Calculated properties

Within r2SCAN+rVV10, the reaction AsH2* → AsH* + H* (decomposition of an adsorbed fragment; the group's H moves to a surface Si atom that is two bonds from its site, and its As atom bonds to a surface Si atom that is two bonds from its site) at the two atoms of one dimer (Si-AsH2 and Si-H) on otherwise clean silicon (001)-(2×1) surface (2.36 nm² cell) (remark: a bare dimer is flat rather than buckled in some state) is found to have an E_ZPE(TS) − E_ZPE(initial state) of -0.10 eV. a 4-atom W cluster on bare α-Al2O3(0001) (lowest form found, unreacted with the surface) was studied in DFT-PBEsol (remark: the same calculation in r2SCAN+rVV10 missed its lab check), where its energy gain per atom on clustering of isolated adatoms (positive if clustering is favourable) equals 3.31 eV, its ΔE for detaching one adatom to infinite separation on the surface equals 4.64 eV, its ΔE per atom relative to bulk metal equals 3.29 eV, its average energy per atom needed to remove all atoms of the cluster from the surface to vacuum as free atoms equals 5.86 eV and its dissociation energy into adsorbed 2-atom and 2-atom clusters equals 5.86 eV. CHC on N/Ru(0001) at an N precoverage of 3.9 atoms/nm² (1.02 nm² cell) was studied in optB88-vdW//rev-vdW-DF2 (remark: the same calculation in rev-vdW-DF2 missed its lab check on clean surfaces; the layer rearranges into a higher form than its reference, and a lower one may exist; the search may have missed a lower arrangement of the layer), where its formation energy referenced to gas-phase CH₄ and H₂ equals 2.75 eV and its weakening of adsorption relative to the clean surface (positive if weaker) equals 0.78 eV. decomposition of adsorbed Al(C₂H₅)F₂ to adsorbed AlF₂ and adsorbed C₂H₅ on Al/Ni-terminated NiAl(110) was studied in rev-vdW-DF2 (remark: this method puts whole depositions too far uphill), where its ΔE of reaction with adsorbates at infinite separation equals 0.65 eV.